{"formula": "amorphous multicomponent oxide with In, Ga and Zn cations in a mole ratio of 1:4:1", "case": "Ga atom (with a share of the trapped electrons; neighbours O at 1.96, 2.04, 2.07 and 2.17 Å; nearest metal Ga at 2.87 Å; 1.81 Å from the defect) at an O vacancy holding one H (charge -1; as H on metal; the missing O was bonded to 1 In and 2 Ga; nearest metals In at 1.8 Å, Ga at 1.8 Å, Ga at 2.4 Å, Ga at 3.2 Å and Ga at 3.3 Å)", "xc": "r2SCAN", "remark": "such values missed their lab check; a learned potential made the glass; metals trap two of the electrons, and in HSE06 such forms are almost never as stable as charge +1", "quadrupole coupling C_Q of ⁷¹Ga [MHz]": -8.0, "field-gradient asymmetry η": 0.58}
{"formula": "amorphous Ga-Zn-O with Ga:Zn = 5:1", "case": "Ga atom (bonded to 4 O; 2.82 Å from the defect) at an O vacancy with one H 2.9 Å away (charge -1; as H on metal; the missing O was bonded to 3 Ga; the metals nearest to the vacant site are Ga at 1.5 Å, Ga at 1.6 Å, Ga at 2.1 Å, Ga at 3.1 Å and Ga at 3.5 Å)", "xc": "HSE06 on r2SCAN geometries", "remark": "such values missed their lab check; a learned potential made the glass; metals trap two of the electrons", "quadrupole coupling C_Q of ⁷¹Ga [MHz]": 25.9}
{"formula": "amorphous In-Ga-O with In:Ga = 1:2", "case": "Ga atom (bonded to 4 O at 1.82 to 1.88 Å) (the higher in coupling of 2 such), defect-free, quenched sample 5", "xc": "HSE06 on r2SCAN geometries", "remark": "such values missed their lab check; a learned potential made the glass; the sign means little, as η is near 1", "quadrupole coupling C_Q of ⁷¹Ga [MHz]": -8.3}
{"formula": "amorphous In-Ga-O with In:Ga = 1:5", "case": "Ga atom (bonded to 4 O at 1.84 to 1.88 Å) (the lower in coupling of 2 such), defect-free, quenched sample 6", "xc": "r2SCAN", "remark": "such values missed their lab check; a learned potential made the glass", "quadrupole coupling C_Q of ⁷¹Ga [MHz]": 9.3, "field-gradient asymmetry η": 0.76}
{"formula": "amorphous Ga-Zn-O with Ga:Zn = 1:1", "case": "Ga atom (bonded to 5 O at 1.88 to 2.08 Å), defect-free, quenched sample 6", "xc": "r2SCAN", "remark": "such values missed their lab check; a learned potential made the glass", "quadrupole coupling C_Q of ⁷¹Ga [MHz]": -12.9, "field-gradient asymmetry η": 0.66}